DFT results

[HSE06 ΔSCF on r2SCAN+rVV10 geometries] α-cristobalite SiO2(101) with 4.9 single silanols per nm², N atom (in C6H19AlN3; bonded to H, 2 C and Al; donating an H bond to O) of reacted Al(NMe2)3 (turned into C6H19AlN3 (with H from the slab, on O)), coverage 0.61 per nm² (remark: not checked against measurements; other products may be lower): N 1s XPS chemical shift from N bound to 2 C and one Al in gas-phase Al[N(CH3)2]3 = 3.00 eV
[RPBE ΔSCF on r2SCAN+rVV10 geometries] bare NiAl(110), N atom (bonded to 2 C and Al, and to Al of the surface; one of 2 alike) of intact adsorbed Al(NMe2)3, coverage 1.08 per nm² (remark: not checked against measurements): core-level N 1s binding-energy shift (relative to N bonded to 2 C and Al in gaseous Al(NMe2)3, after adding the adsorbate-free surface's work function) = -0.23 eV
[r2SCAN ΔSCF on r2SCAN+rVV10 geometries] clean NiSi(010) surface (indexed in Pnma with b as the shortest axis), N atom (bonded to O, and to Si and Ni of the surface) of intact adsorbed NO, surface concentration Γ = 0.89 nm⁻² (remark: not checked against measurements; the thin slab distorts; the surface is metastable, as it has a lower form; at best metastable, as a reacted form is lower): N 1s chemical shift from nitrogen bonded to 3 H in the free NH3 molecule, vacuum-referenced by adding the adsorbate-free surface's work function = -2.92 eV, N 1s BE shift due to initial-state effects, relative to N with bonds to 3 H in NH3 vapor, with the adsorbate-free surface's WF added = 2.67 eV, final-state (FS) term of the N 1s CLS (ref. N bound to 3 H in NH3 gas, adsorbate-free surface WF added) = -5.59 eV
[r2SCAN ΔSCF] β-Si3N4 [#176], Ti-vacancy pair (Ti_Si–Va_N), charge +1, on the N site with 3 Si at 1.73 Å, atom: N with 2 Si at 1.72 to 1.73 Å and 1 Ti at 1.87 Å, 1.9 Å from the defect (remark: such values missed their lab check): nitrogen 1s core-electron binding energy minus its value at the same site in the defect-free lattice = -0.04 eV, N 1s core-level shift with respect to the site-averaged pristine bulk value = 0.06 eV, N 1s initial-state CLS vs. the equivalent site in defect-free bulk = 0.46 eV, screening contribution to the N 1s binding-energy shift with respect to the corresponding site in the pristine crystal = -0.50 eV
[PBEsol ΔSCF on r2SCAN geometries] wurtzite GaN [P63mc], W on Ga's site, charge +3, atom: N with 1 W at 1.88 Å and 3 Ga at 2.08 Å, 1.9 Å from the defect (remark: such values missed their lab check; less sure, as charge may have moved towards the hole): change in nitrogen 1s binding energy from its perfect-crystal value = 2.02 eV
[HSE06 ΔSCF on r2SCAN+rVV10 geometries] amorphous Al2O3 with 7.2 OH groups/nm², N atom (bonded to 2 C and Mo; accepting an H bond from O; one of 2 alike) of intact adsorbed Mo(NMe2)4, surface concentration Γ = 0.90 nm⁻² (remark: not checked against measurements; one small patch, and a learned potential made the glass; the surface is metastable, as it has a lower form; at best metastable, as a reacted form is lower): core-level N 1s binding-energy shift (relative to N bonded to 2 C and Mo in gaseous Mo(NMe2)4) = 0.27 eV
[PBEsol ΔSCF on HSE06 geometries] Si4O5N2 layer on the (001) surface of silicon, N atom (bonded to 1 H at 1.03 Å and 3 Si at 1.78 to 1.84 Å; bonded to the added H; 4.0 Å into the amorphous Si4O5N2 from the interface) at interstitial H (charge +1; 4.9 Å into the amorphous Si4O5N2 from the interface) in a stack (remark: atoms' shifts narrowly missed their lab check; one small model of the interface): N 1s core-level shift relative to the same atom in the defect-free structure = 3.04 eV, N 1s ΔBE, initial-state part (with defect minus without, same atom) = 2.93 eV, core-hole screening contribution to the N 1s shift with respect to the same atom in the absence of the defect = 0.11 eV
[LAK ΔSCF on r2SCAN geometries] (010)-oriented monoclinic ZrO2 between two (001)-oriented TiN electrodes with O added at an areal density of 5.5 nm⁻², N atom (bonded to 4 Ti at 1.98 to 2.18 Å; 2.2 Å from the defect's centre; in the electrode's outer plane) at a Ti vacancy (in the electrode's outer plane) in a stack (remark: atoms' shifts narrowly missed their lab check; one small model of the interface; includes a wider rearrangement of the stack; atoms move off their sites): N 1s core-level shift relative to the same atom in the defect-free structure = -0.51 eV
[PBEsol ΔSCF on r2SCAN geometries] hexagonal BN, Al replacing B (Al_B), at the measured lattice, charge 0, atom: N with 2 B at 1.41 Å and 1 Al at 1.75 Å, 1.7 Å from the defect (remark: such values missed their lab check): change in nitrogen 1s binding energy from its perfect-crystal value = -1.23 eV
[r2SCAN ΔSCF on r2SCAN+rVV10 geometries] amorphous HfO2 with 6.7 OH groups/nm², N atom (bonded to 2 C and Hf; accepting an H bond from O) of intact adsorbed Hf(NMe2)4, surface concentration Γ = 0.84 nm⁻² (remark: not checked against measurements; one small patch, and a learned potential made the glass; at best metastable, as a reacted form is lower; a bond of the surface opens): N 1s binding energy minus that of N bonded to 2 C and one Hf in Hf(NMe2)4 gas = -0.28 eV, initial-state contribution to the N 1s core-level shift relative to N bonded to 2 C and Hf in gas-phase Hf(NMe2)4 = 0.60 eV, electronic relaxation contribution to the nitrogen 1s core-electron binding energy shift relative to N bound to 2 C and Hf in gas-phase Hf[N(CH3)2]4 = -0.88 eV
[HSE06 ΔSCF on r2SCAN+rVV10 geometries] AlN(10-10) with 1 ML of NH2 on Al and 1 ML of H on N (1 ML = one per top-layer atom of that element), N atom (in C2H7AlN; bonded to 2 H and Al; accepting 2 H bonds from N, donating an H bond to N) of the adsorbed product of the step N-AlEt2* + NH3 → N-AlEt(NH2)* + C2H6 (earlier: AlEt3 monomer binds at N-H and loses Et as C2H6), surface concentration Γ = 1.08 nm⁻² (remark: not checked against measurements; the product may have lower forms): N 1s chemical shift referenced to the nitrogen atom bonded to 3 H in the free NH3 molecule = -3.84 eV
[PBEsol ΔSCF on HSE06 geometries] Al0.25Ga0.75N grown pseudomorphically on GaN(0001), N atom (bonded to 4 Ga at 1.94 to 1.96 Å; 5.0 Å from the defect's centre; 1.0 Å into the GaN from the interface at the N face (000-1) of GaN) at interstitial H (charge -1; 0.3 Å into the Al0.25Ga0.75N from the interface at the N face (000-1) of GaN) in a stack (remark: atoms' shifts narrowly missed their lab check; one small model of the interface; the alloy is an ordered stand-in): ΔBE(N 1s) vs. the interior average of defect-free GaN = -0.30 eV, initial-state contribution to the N 1s core-level shift relative to the mean line position inside defect-free GaN = -0.32 eV, final-state contribution to the N 1s binding-energy shift relative to the mean line inside defect-free GaN = 0.02 eV
[r2SCAN ΔSCF on HSE06 geometries] SiO2/GaN structure with polar interfaces, N atom (bonded to 4 Ga at 1.90 to 2.05 Å; 5.2 Å from the defect's centre; 0.8 Å into the GaN from the interface at the N face (000-1) of GaN) at an N vacancy (charge +1; 5.9 Å into the GaN from the interface at the N face (000-1) of GaN) in a stack (remark: atoms' shifts narrowly missed their lab check; one small model of the interface): ΔBE(N 1s) vs. the interior average of defect-free GaN = 0.20 eV
[PBEsol ΔSCF on r2SCAN+rVV10 geometries] bare TiN(100), N atom (bonded to N and 2 Ti of the surface) of reacted NF3 (split into N (on N and Ti) and 3 × F (on Ti)), coverage 0.86 per nm² (remark: not checked against measurements; other products may be lower): N 1s chemical shift from nitrogen bonded to 3 F in the free NF3 molecule, vacuum-referenced by adding the adsorbate-free surface's work function = -14.03 eV
[HSE06 ΔSCF] Si3N4/Al0.25Ga0.75N structure with polar interfaces, N atom (bonded to 2 Si at 1.73 to 1.78 Å and 1 Ga at 2.01 Å; 2.7 Å from the defect's centre; 1.4 Å into the amorphous Si3N4 from the interface at the metal face (0001) of Al0.25Ga0.75N) at interstitial H (charge -1; 0.9 Å into the amorphous Si3N4 from the interface at the metal face (0001) of Al0.25Ga0.75N) in a stack (remark: atoms' shifts narrowly missed their lab check; one small model of the interface; a bond of the stack has broken): N 1s core-level shift relative to the same atom in the defect-free structure = -1.87 eV
[HSE06 ΔSCF] Si3N4 layer on the (111) surface of silicon, N atom (bonded to 3 Si at 1.72 to 1.79 Å; 0.0 Å from the defect's centre; 5.1 Å into the amorphous Si3N4 from the interface) at an N dangling bond (backed by three Si) (charge -1; 5.1 Å into the amorphous Si3N4 from the interface) in a stack (remark: atoms' shifts narrowly missed their lab check; one small model of the interface): N 1s core-level shift relative to the same atom in the defect-free structure = -2.72 eV